A freestanding sheet of In3Ga3Se2STe3 was studied in r²SCAN (remark: doubtful: the cell and its end members may not have kept one structure), where its mixing energy relative to isostructural InGaSeTe and InGaSTe sheets equals -1.856 meV/atom.